First-principles data

S-doped Cu Σ17(530) grain boundary (structure II, small-volume substitutional site) by PET-MAD (a learned potential) -> E_seg per defect -0.944 eV, grain boundary energy per unit area 0.87 J/m², grain-boundary free volume 0.750 Å
Σ27(552) grain boundary in Mo, second form, with S for its roomy atom and S for its tight atom by PET-MAD (a learned potential) -> E_seg per defect -1.64 eV, grain-boundary free volume 1.05 Å
Σ27(115) grain boundary in Rh with P at interstitial site 1 by DFT-r2SCAN -> E_seg per defect -1.77 eV, grain boundary energy per unit area -0.0955 J/m², grain-boundary free volume 0.677 Å
a Σ5(310) grain boundary in Cu with Si for its tight atom by PET-MAD (a learned potential) -> E_seg per defect -0.253 eV, grain boundary energy per unit area 0.745 J/m², grain-boundary free volume 0.861 Å